| Formula | System | Functional | Remark | BE(O 1s) relative to E_vac of the surface prior to adsorption (single-line experimental calibration) [eV] | O 1s core-level shift with respect to the substrate line [eV] | Initial-state contribution to the O 1s core-level shift relative to the substrate peak [eV] | Relaxation contribution to the O 1s chemical shift with respect to the substrate peak [eV] |
|---|---|---|---|---|---|---|---|
| hydroxylated monoclinic HfO₂(001) surface (7.6 bridging OH/nm²) | surface O atom (bonded to 2 Hf, and to Hf of the adsorbate; level with the adsorbate-free surface's top heavy atom) beside reacted HfCp(NMe2)3 (turned into C11H24HfN3 (with H from the slab, on Hf and O)), at a coverage of 0.95/nm² | r²SCAN ΔSCF on r²SCAN+rVV10 geometries | its lab check passed, but had no case like this; other products may be lower | 535.21 | -0.09 | -0.02 | -0.07 |